First-principles data

CdTiCl6 (R-3) / GGA-PBEsol (remark: without LO-TO splitting) / highest zone-center phonon 334 cm⁻¹
Cd1 Hg1 Te3 Zn1 (P3m1) / GGA-PBEsol (remark: without LO-TO splitting) / highest zone-center phonon 178 cm⁻¹